Computed values

GGA-PBEsol gives In₆N₃PAs₂ (P31m) a density of states within about 0.4 eV of the Fermi level of 0.155 states/eV per atom, a shear modulus (Hill average) of 26.24 GPa, a Young's modulus (Hill average) of 70.94 GPa, an elastic constant C11 of 110.9 GPa, an elastic constant C12 of 62.94 GPa and an elastic constant C13 of 54.86 GPa. SevenNet-0 (machine-learned potential) predicts that AgZnInSe₃ (Cm) has a lowest optical phonon at the zone centre (negative if imaginary) of 27.66 cm⁻¹. r²SCAN predicts that a niobium(II) oxide(110) slab (Pm3̄m) (6.9 Å film) has a surface energy of 2.72 J/m². Stillinger-Weber (force field) gives Cd₈SeS₃Te₄ (Pm) a volume of 29.5 Å³ per atom. vdW-DF-cx gives an Au₃Cu(110) slab (Pmmm) (4.1 Å film) (remark: doubtful: it includes the strain energy of another functional's geometry) a surface energy of 1.68 J/m². DD-r²SCANH predicts that Mo substituting for Si in Mg2SiO4 (Fd-3m) (1 in 8) (remark: doubtful) has a calculated widest gap near the Fermi level of 5.835 eV. Measurements on undoped Mg2SiO4 (forsterite, Pnma) find a band gap of 8.7 eV (300 K, normal-incidence specular reflectance). vdW-DF-C09 gives a neutral Cu-site vacancy (v_Cu) in NbVCu₂Ge₄ (P4mm) (32-atom cell) a density of states within about 0.4 eV of the Fermi level of 0.329 states/eV per atom. r²SCAN+SOC gives a Ba₃In₂Ge₄(110) slab (C2/m) (8.4 Å film) an ionization potential of 2.73 eV. MACE-MPA-0 (machine-learned potential) predicts that Zn on the Ni site (ZnNi) in Sc₃Ru₂Ni (P4/mmm) (1 in 4) has a substitution energy of 0.24 eV. rev-vdW-DF2 predicts that a two-dimensional (2D) nanosheet of InRhBr₆ (C2) (2 layers) (remark: doubtful) has a hole mass (harmonic mean over directions) of 2.769 m_e. r²SCAN gives the (11-20) surface of BaMgPdAl (R3m) (8.9 Å film) a density of states within about 0.2 eV of the Fermi level of 0.743 states/eV per atom. HSE predicts that Li₄HfTi₃Rh₄Pb₄ (P4̄3m) has a median energy of the optical transitions of 3.434 eV and an energy of mixing from LiHfRhPb and LiTiRhPb in the F-43m structure of 2.665 meV/atom. r²SCAN predicts that Y2Al (Pnma) (remark: doubtful: it includes the strain energy of another functional's geometry) has an energy of formation of -0.36 eV per atom. r²SCAN gives a neutral Au antisite on the Zr site (AuZr) in MgZrAu₆ (C2/m) (32-atom cell, from the pure elements) a defect formation energy of 2.22 eV. r²SCAN gives a Sc₅SiS₅(100) slab (C2/m) (16.5 Å film) a density of states within about 0.2 eV of the Fermi level of 0.330 states/eV per atom. HSE predicts that Re substituting for W (6-fold site) in HfW2 (P63/mmc) (1 in 24) has a density of states within about 0.4 eV of the Fermi level of 0.358 states/eV per atom. GGA-PBEsol gives the (001) surface of YNiO3 (Pnma) (7.7 Å film) a surface energy of 1.42 J/m². rVV10 gives FeW₃ (Fm3̄m) (remark: doubtful: it includes the strain energy of another functional's geometry) an energy of formation of 0.20 eV per atom. PBEsol+DMFT gives Mn2PdN (C2/m) a largest lasting moment of a d shell in the paramagnet of 3.114 μB and a largest instantaneous moment of a d shell of 3.408 μB. r²SCAN predicts that Ti₂Al₃Pt₃ (Pmmn) has a volume of 15.3 Å³ per atom. r²SCAN gives a neutral N-site vacancy (VN) (site 2 of 4) in Zr₂MoN₃ (C2/m) (36-atom cell) a density of states within about 0.4 eV of the Fermi level of 0.316 states/eV per atom. r²SCAN predicts that Sb on the As site (SbAs) in Sr₂Mn₃As₂O₂ (C2/m) (1 in 8) has a lattice constant a of 5.848 Å, a lattice constant b of 5.847 Å, a lattice constant c of 10.04 Å, a mean distance from the doped site to its 4 nearest neighbours of 2.750 Å and a change in volume per atom of 1.327 %. PET-OMat-S (machine-learned potential) predicts that CdZn4SeTe4 (Imm2) has an energy of formation of -0.51 eV per atom. r²SCAN+D3(BJ) gives a neutral Zr-site vacancy (VZr) in Sc₂ZrAlC (P4/mmm) (30-atom cell, from the pure elements) a defect formation energy of 3.65 eV.